Calculated properties

[r2SCAN] zinc telluride [F4̄3m], (110) slab, 4.4 Å thick film: mean distance to the nearest neighbour = 2.567 Å, distance between the film's outermost nuclei = 2.595 Å, shortest distance between two atoms = 2.567 Å
[SevenNet-0 (machine-learned potential)] indium [Im3̄m], (110) slab, 21.5 Å thick film: surface energy = 0.22 J/m2 [experimental value: In (phase not stated): mean surface energy 0.674 J/m² (high temperature, printed temperature unit doubtful)]
[PBEsol] MgAg₃ [I4/mmm], neutral magnesium on the silver site (site 1 of 2), 32-atom simulation cell: density of states within about 0.4 eV of the Fermi level = 0.280 states/eV per atom
[PBE] Ni3Sn4 [C2/m] (remark: doubtful: it includes the strain energy of another functional's geometry): formation energy = -0.11 eV/atom [experimental value: formation enthalpy -168 kJ/mol (298 K)]
[r2SCAN] YSc₃In₄Al₄N₁₂ [P3m1]: formation energy = -1.02 eV/atom
[PET-OMat-S (machine-learned potential)] Y₃Sc₄N₇ [C2/m]: shear modulus (Hill average) = 129.8 GPa, Young's modulus (Hill average) = 310.8 GPa, Poisson's ratio (Hill average) = 0.198
[PBEsol] beta-silver aluminate, (010) slab, 6.9 Å thick film: calculated smallest direct gap = 1.051 eV
[PBEsol] HfTiB₂ [Pmn2₁]: calculated band gap = 0.00 eV
[PBEsol] L12 Fe₃Ge, (111) slab, 8.3 Å thick film: magnetic moment = 1.67 μB/atom
[PBEsol] Hf2GeSiO8 [I-4m2], Ta substituting for Ge, 1 in 4 (remark: doubtful): largest spin moment on one atom = 0.214 μB
[r2SCAN+rVV10] MgLaGa [P31m], Li substituting for Mg, 1 in 9 (remark: doubtful: it includes the strain energy of another functional's geometry): substitution energy = 0.19 eV
[PET-OMAD-S (machine-learned potential)] Bi₄SbAs₃ [R3m]: elastic constant C44 = 25.32 GPa, highest zone-centre vibration of the computed cell = 146.7 cm⁻¹, energy of mixing from BiSb and BiAs in the R3m structure = 17.77 meV/atom